Calculated properties

formula & symmetry & system & functional & remark & result & measured \\
\hline
monoclinic Sb₂Te₃ (101̄) & No. 12 & - & r2SCAN+rVV10 & - & γ_surf 0.2 J/m^2 & - \\
natrotantite (Ta₄Na₂O₁₁) & - & - & DFT-r2SCAN & - & density 7.69 g/cc; cohesive energy per atom 6.83 eV per atom & density = 7.706 g/cm³ (natrotantite, calculated from X-ray cell) \\
monoclinic AlIn₂N₃ (111) & No. 8 & - & DFT-r2SCAN & - & γ_surf 1.5 J/m^2 & - \\
trigonal Nb₂Ca₄O₉ & No. 165 & - & DFT-r2SCAN & - & εs 14 & Nb2Ca4O9 (phase not stated): static permittivity = 28 (ceramic, at microwave frequency) \\
Zr5Co4Ni & P4/mmm & - & DFT-r2SCAN & - & shear modulus 57 GPa; modulus of elasticity 149 GPa & - \\
hexagonal AlPdPr & No. 189 & - & DFT-r2SCAN & - & compression modulus 88 GPa & - \\
monoclinic Sc₃SiTe₂ & No. 12 & - & r2SCAN+rVV10 & - & compression modulus 72 GPa & - \\
orthorhombic Ga₃CuP₂Se₂ & No. 42 & - & DFT-r2SCAN & - & calculated VBM–CBM gap 0.7 eV & - \\
hexagonal Ba₃IrC₃N₃ & No. 176 & - & DFT-r2SCAN & - & LTC in the direction of easiest heat flow at 300 K from the phonon Boltzmann equation at the r2SCAN level 2.86 W/m-K & - \\
tetragonal Mn2Sb & P4/nmm & - & DFT-r2SCAN & - & density 6.80 g/cc; formation energy with respect to competing phases -2 meV atom⁻¹; cohesive energy per atom 3.17 eV per atom; electronic density of states at the Fermi level N(EF) 0.53 per eV per atom & density = 6.99 g/cm³ (tetragonal) \\
Ag2CdSnTe3S & Cm & - & DFT-r2SCAN & - & λ (r2SCAN, 0.05 holes/atom) 0.203; logarithmic average frequency of the Eliashberg function α²F(ω) from r2SCAN with 0.05 doped holes per atom 6.1 meV; r2SCAN superconducting transition temperature from anisotropic theory with 0.05 holes per atom 0.0 K; superconducting critical temperature Tc at a hole concentration of 0.05 per atom in r2SCAN 0.0 K & - \\
monoclinic SnCdCu₂Se₂S₂ & No. 5 & - & r2SCAN+rVV10 & - & net magnetic moment μ 0.0 μB/atom & - \\
trigonal VScCl₆ & No. 163 & - & Boltzmann equation in the hybrid HSE06+D3 & without scattering by spins & ratio of largest to smallest principal lattice thermal conductivity at 300 K from the phonon Boltzmann equation at the HSE06 level 3.89; lattice contribution to the thermal conductivity at 300 K, minimized over direction (Boltzmann equation, HSE06 hybrid functional) 0.92 W/m-K; Tr(κph)/3 at 300 K at the HSE06 level 2.7 W/m-K & - \\
triclinic W₂ZnCuO₈ & No. 1 & start: r²SCAN & G0W0 from r2SCAN & - & r2SCAN+G0W0 band gap 2.56 eV; smallest same-spin direct gap from G0W0 on top of r²SCAN 2.65 eV; energy separation between spin-up and spin-down conduction band edges from one-shot GW on r2SCAN 0.00 eV; valence band edge spin splitting (G0W0 on r2SCAN) 0.00 eV & - \\
tetragonal ordered Hg₀.₂Cd₀.₈ & No. 139 & - & DFT-r2SCAN & - & net magnetic moment μ 0.0 μB/atom & - \\
orthorhombic SnMgAsP & No. 24 & - & r2SCAN+rVV10 & - & formation energy -0.4 eV per atom & - \\